Formula & Case & Method & Remark & Result \\
\hline
gaseous Mn(allyl) & name: (allyl)manganese & B2GP-PLYP-D3(BJ)//ωB97X-D3(BJ) & not checked against measurements & vertical ionization energy 6.93 eV; adiabatic ionization energy (AIE) 6.72 eV; vertical electron affinity (VEA) 0.58 eV; adiabatic electron affinity E$_{ea}$ 0.79 eV; VDE of the anion 1.12 eV \\
gaseous Co(tBu-dad) & name: (1,4-di-tert-butyl-1,4-diazabutadiene)cobalt & ωB97M-V//ωB97X-D3(BJ) & not checked against measurements; a ground state's spin is unsure; spin-contaminated & vertical ionization energy 5.53 eV \\
gaseous PtOBr2 & name: dibromooxoplatinum & CCSD(T)//ωB97X-D3(BJ) & not checked against measurements; a ground state's spin is unsure; lacks the spin-orbit correction & vertical ionization energy 9.92 eV \\
gaseous ZnMe(tBu) & name: (tert-butyl)(methyl)zinc & ωB97M-V//ωB97X-D3(BJ) & - & vertical ionization energy 8.38 eV \\
gaseous PEt3 & name: triethylphosphine & r2SCAN-D4//ωB97X-D3(BJ) & this method's mean absolute error is over its lab check's limit & vertical ionization energy 8.02 eV \\
gaseous GaCl(OH2) & name: aquachlorogallium & r2SCAN-D4//ωB97X-D3(BJ) & not checked against measurements & vertical ionization energy 9.24 eV; adiabatic ionization energy (AIE) 8.50 eV; adiabatic electron affinity EA_ad (anion fragments into a weakly bound complex) 0.44 eV; anion VDE (anion is a weakly bound complex of fragments) 0.92 eV \\
gaseous AcOtBu & name: tert-butyl acetate & ωB97M-V//ωB97X-D3(BJ) & - & vertical ionization energy 9.92 eV; adiabatic ionization energy (AIE) 9.52 eV \\
gaseous WHCl2 & name: dichlorohydridotungsten & CCSD(T)//ωB97X-D3(BJ) & not checked against measurements & vertical ionization energy 8.36 eV; adiabatic ionization energy (AIE) 8.11 eV; vertical electron affinity (VEA) 1.42 eV; adiabatic electron affinity E$_{ea}$ 1.81 eV; VDE of the anion 2.23 eV \\
gaseous MoEt & name: ethylmolybdenum & r2SCAN-D4//ωB97X-D3(BJ) & not checked against measurements & vertical ionization energy 7.35 eV; adiabatic ionization potential with rearrangement of the cation 6.77 eV; vertical electron affinity (VEA) 0.31 eV; adiabatic electron affinity E$_{ea}$ 0.33 eV; VDE of the anion 0.33 eV \\
gaseous ZnEt(NEt2) & name: (diethylamido)(ethyl)zinc & ωB97M-V//ωB97X-D3(BJ) & not checked against measurements & vertical ionization energy 7.34 eV; adiabatic ionization energy (AIE) 7.12 eV \\
gaseous Si(NMe2)3(OEt) & name: tris(dimethylamino)(ethoxy)silane & PBE0-D3(BJ)//ωB97X-D3(BJ) & not checked against measurements & vertical ionization energy 7.39 eV; adiabatic ionization energy (AIE) 6.94 eV \\
gaseous BF3(thf) & name: trifluoro(tetrahydrofuran)boron & PBE0-D3(BJ)//ωB97X-D3(BJ) & not checked against measurements & vertical ionization energy 11.35 eV; adiabatic ionization energy (AIE) with the cation as a loose complex of fragments 9.57 eV \\
gaseous n-C3F7I & name: heptafluoro-1-iodopropane & ωB97M-V//ωB97X-D3(BJ) & - & vertical ionization energy 10.33 eV; adiabatic ionization energy (AIE) 10.04 eV \\
gaseous SnMe3 & name: trimethyltin & r2SCAN-D4//ωB97X-D3(BJ) & not checked against measurements & vertical ionization energy 7.24 eV; adiabatic ionization energy (AIE) 6.40 eV; vertical electron affinity (VEA) 0.81 eV; adiabatic electron affinity E$_{ea}$ 1.51 eV; VDE of the anion 1.86 eV \\
gaseous WF2Cl2 & name: dichlorodifluorotungsten & CCSD(T)//ωB97X-D3(BJ) & not checked against measurements & vertical ionization energy 8.59 eV; adiabatic ionization energy (AIE) 8.22 eV; vertical electron affinity (VEA) 1.14 eV; adiabatic electron affinity E$_{ea}$ 2.67 eV; VDE of the anion 2.98 eV \\
gaseous Si(CF3)2 & name: bis(trifluoromethyl)silicon & r2SCAN-D4//ωB97X-D3(BJ) & not checked against measurements & vertical ionization energy 10.05 eV; adiabatic ionization potential with rearrangement of the cation 7.43 eV; vertical electron affinity (VEA) 2.21 eV; VDE of the anion 2.74 eV \\
gaseous SnHI3 & name: hydridotriiodotin & ωB97M-V//ωB97X-D3(BJ) & not checked against measurements & vertical ionization energy 9.64 eV; adiabatic ionization energy (AIE) 9.17 eV; adiabatic electron affinity E$_{ea}$ 2.26 eV \\
gaseous Zn(NMe2)2 & name: bis(dimethylamido)zinc & ωB97M-V//ωB97X-D3(BJ) & not checked against measurements & vertical ionization energy 7.66 eV; adiabatic ionization energy (AIE) 7.40 eV \\
gaseous Cu(CO) & name: carbonylcopper & CCSD(T)//ωB97X-D3(BJ) & not checked against measurements & vertical ionization energy 6.71 eV; adiabatic ionization energy (AIE) 6.46 eV \\
gaseous AlBr3(PMe3) & name: tribromo(trimethylphosphine)aluminium & ωB97M-V//ωB97X-D3(BJ) & not checked against measurements & vertical ionization energy 9.65 eV; adiabatic ionization energy (AIE) 9.02 eV; adiabatic electron affinity E$_{ea}$ 0.15 eV; VDE of the anion 1.64 eV \\
gaseous InO & name: indium monoxide & CCSD(T)//ωB97X-D3(BJ) & not checked against measurements & vertical ionization energy 9.13 eV; adiabatic ionization energy (AIE) with the cation as a loose complex of fragments 8.85 eV; vertical electron affinity (VEA) 2.24 eV; adiabatic electron affinity E$_{ea}$ 2.41 eV; VDE of the anion 2.39 eV \\
gaseous Ni(C2Me2)(CO)3 & name: (2-butyne)tricarbonylnickel & r2SCAN-D4//ωB97X-D3(BJ) & not checked against measurements; the double hybrid and the other functionals disagree & vertical ionization energy 7.67 eV; adiabatic ionization energy (AIE) 7.50 eV \\
gaseous BFI2 & name: fluorodiiodoborane & B2GP-PLYP-D3(BJ)//ωB97X-D3(BJ) & - & vertical ionization energy 9.58 eV \\
gaseous ZrOCl2 & name: dichlorooxozirconium & CCSD(T)//ωB97X-D3(BJ) & not checked against measurements & vertical ionization energy 11.60 eV; adiabatic ionization energy (AIE) 10.81 eV; vertical electron affinity (VEA) 1.88 eV; adiabatic electron affinity E$_{ea}$ 2.06 eV; VDE of the anion 2.14 eV \\